DFT results

crystal, space group, system, method, energy of substitution [eV]
Zr₅CSb₃, "P6₃/mcm, #193", "substitutional sodium on the zirconium site (17-fold site), 1 in 20", r²SCAN, 1.7